Calculated properties

Q: What does r2SCAN+rVV10 give for the reaction OH* + HCOOH → O2CH* + H2O (surface group's replacement) on hydroxylated hexagonal La2O3(0001) surface with 10.0 OH/nm² (1.20 nm² cell) (remark: the product isn't quite the equation's)?
A: The zero-point correction to the reaction energy (from the separated reactants to the separated products) is -0.06 eV.

Q: What does r2SCAN+rVV10 give for the reaction Br* + H* → HBr(g) (recombinative desorption) at two bonded surface atoms (C-Br and C-H) on otherwise H-terminated diamond (110) surface (1.07 nm² cell) (remark: the surface rearranged as it relaxed)?
A: The zero-point correction to the reaction energy (to the separated products) is -0.23 eV.

Task: estimate the r2SCAN+rVV10 result for the etch step XeF2(g) → F (on 1 Mo) + XeF (near the surface, with no covalent bond to it) (XeF2 breaking its Xe-F bond) on bare β-Mo2N(001) (1.44 nm² cell) (remark: r2SCAN+rVV10's magnetism here may be an artefact; the surface is metastable, as it has a lower form).
Answer: zero-point correction to the reaction energy (from the separated reactants to the product) 0.00 eV

Task: estimate the r2SCAN+rVV10 result for the reaction Si-H + H2 → Si-H + H2 of one molecule with one Si-H bond in hydrogenated amorphous silicon carbonitride (SiCN:H) with 21% H (modelled as Si46N32C26H28) (at one 1.47 Å bond picked for a low transition state, with the attacked Si bonded to 1 H, 2 N and 1 C, and the leaving H to 1 Si) (remark: the glass is a bond-switching model; this glass's gap and easiest reactions may be those of defects; an exchange, so it measures only a rearrangement of the glass).
Answer: zero-point correction to the reaction energy (from the free gas and the empty glass, with the by-product removed to the gas) 0.00 eV

Q: What does r2SCAN+rVV10 give for the etch step *Al + *NH + HF(g) + HF(g) → *Al-F + *NH-H + HF(g) (HF splitting its H-F bond over Al and NH, with a second HF as the proton's relay) on AlN(10-10) facet whose top Al atoms each carry one OH and whose top N atoms each carry one H (0.93 nm² cell) (remark: other bonds change too; the surface is metastable, as it has a lower form)?
A: The zero-point correction to the reaction energy (from the separated reactants to the separated products) is 0.12 eV.

Task: estimate the r2SCAN+rVV10 result for the reaction Ga-O + CH3OH → Ga-OCH3 + H-O of one molecule with one Ga-O bond in amorphous InGaZnO4 (at one 1.84 Å bond picked for a low transition state, with the attacked Ga bonded to 4 O, and the leaving O to 3 Ga at angles of 114° and 152° to the bond) (remark: a learned potential made the glass; other bonds change too; the attacked bond doesn't fully break).
Answer: zero-point correction to the reaction energy (from the free gas and the empty glass) 0.11 eV

Task: estimate the r2SCAN+rVV10 result for the etch step HCl(g) → Cl (on 3 Ti) + H (on 3 Ti) (HCl breaking its H-Cl bond) on bare TiN(111), ending in Ti (0.93 nm² cell) (remark: its electronic state is in doubt; r2SCAN+rVV10's magnetism here may be an artefact).
Answer: zero-point correction to the reaction energy (from the separated reactants to the product) 0.06 eV

Task: estimate the r2SCAN+rVV10 result for the etch step Cl2(g) → Cl (on 1 As) + Cl (on 1 In) (Cl2 breaking its Cl-Cl bond) on bare InAs(110) (1.57 nm² cell).
Answer: zero-point correction to the reaction energy (from the separated reactants to the product) 0.02 eV

Q: What does r2SCAN+rVV10 give for the reaction O-H* + CoCp2 → O-Co(C5H5)* + CpH (first ligand exchange) on hydroxylated monoclinic HfO2(-111) surface with terminal and bridging OH densities of 2.3 and 2.3 nm⁻², respectively (1.31 nm² cell) (remark: its electronic state is in doubt)?
A: The zero-point correction to the reaction energy (from the separated reactants to the separated products) is -0.03 eV.

Task: estimate the r2SCAN+rVV10 result for the reaction Al-O + HCl → Al-Cl + H-O of one molecule with one Al-O bond in amorphous Zr2Al2O7 (at one 1.78 Å bond picked for a low transition state, with the attacked Al bonded to 4 O, and the leaving O to 1 Al and 2 Zr at angles of 93° and 104° to the bond) (remark: a learned potential made the glass; other bonds change too; the molecule falls apart with no barrier; the attacked bond doesn't fully break).
Answer: zero-point correction to the reaction energy (from the free gas and the empty glass) 0.16 eV

Q: What does r2SCAN+rVV10 give for the etch step ClF3(g) → ClF2 (on 2 In) + F (on 1 P) (ClF3 breaking its Cl-F bond) on bare InP(110) (1.47 nm² cell)?
A: The zero-point correction to the reaction energy (from the separated reactants to the product) is 0.01 eV.

Task: estimate the r2SCAN+rVV10 result for the reaction O-GeI3* + H → O-GeI2* + HI (ligand's removal by a hydrogen atom; following O-H* + GeI4 → O-GeI3* + HI; the grafted Ge is bonded to one O of the surface) on (101) surface of α-cristobalite SiO2 with 4.9 Q³ silanols per nm² (1.63 nm² cell).
Answer: zero-point correction to the reaction energy (from the separated reactants to the separated products) 0.11 eV

Task: estimate the r2SCAN+rVV10 result for the ligand transfer F* + TiCl4 → Cl* + TiFCl3, which hands Cl to a top Al atom (originally bonded to 5 F; already with 1 Cl in place of as many F) on α-AlF3(01-12), five-coordinated site (1.92 nm² cell) (remark: other bonds change too; the ligand ends on another atom).
Answer: zero-point correction to the reaction energy (from the separated reactants to the separated products) -0.01 eV

Q: What does r2SCAN+rVV10 give for the reaction Si-O + HCl → Si-Cl + H-O of one molecule with one Si-O bond in amorphous Zn2SiO4 (at one 1.63 Å bond picked as typical, with the attacked Si bonded to 4 O, and the leaving O to 1 Si and 2 Zn at angles of 122° and 129° to the bond) (remark: a learned potential made the glass; other bonds change too; the molecule falls apart with no barrier)?
A: The zero-point correction to the reaction energy (from the free gas and the empty glass) is 0.17 eV.

Q: What does r2SCAN+rVV10 give for the reaction Cl* + H* → HCl(g) (recombinative desorption) at facing atoms of two dimer rows (Ge-Cl and Ge-H) on Ge(001)-(2×1):H surface, apart from the reacting sites (2.56 nm² cell) (remark: a state with two lone dangling bonds may have a lower, spin-polarized form)?
A: The zero-point correction to the reaction energy (to the separated products) is -0.06 eV.

Task: estimate the r2SCAN+rVV10 result for the reaction Al-O + NH3 → Al-NH2 + H-O of one molecule with one Al-O bond in amorphous Al3O3N network (at one 1.77 Å bond picked as typical, with the attacked Al bonded to 3 O and 1 N, and the leaving O to 3 Al at angles of 112° and 114° to the bond) (remark: a learned potential made the glass; other bonds change too; the attacked bond doesn't fully break).
Answer: zero-point correction to the reaction energy (from the free gas and the empty glass) 0.15 eV

Task: estimate the r2SCAN+rVV10 result for the etch step (*N)2(*NH)Si(CF3) + HF(g) → (*N)2SiF(CF3) + *NH2 (HF breaking the Si-N back bond (to *NH)) on NH2/NH-terminated β-Si3N4(0001) (6.0 NH2/nm², 6.0 NH/nm²) (1.50 nm² cell) (remark: the path runs on past a lower adduct).
Answer: zero-point correction to the reaction energy (from the separated reactants to the product) 0.11 eV

Task: estimate the r2SCAN+rVV10 result for the reaction H* + Br* → HBr(g) (recombinative desorption) at neighbouring atoms of two dimers in one row (Ge-H and Sn-Br) on otherwise clean germanium (001)-(2×1) surface (2.56 nm² cell).
Answer: zero-point correction to the reaction energy (to the separated products) -0.06 eV

Q: What does r2SCAN+rVV10 give for the reaction Si-H + H2S → Si-SH + H2 of one molecule with one Si-H bond in a-Si:H with 10 at.% H (H12Si108 model) (at one 1.5 Å bond picked for a low transition state, with the attacked Si bonded to 1 H and 3 Si, and the leaving H to 1 Si) (remark: a learned potential made the glass; some cells of the glass have a lower form)?
A: The zero-point correction to the reaction energy (from the free gas and the empty glass, with the by-product removed to the gas) is -0.09 eV.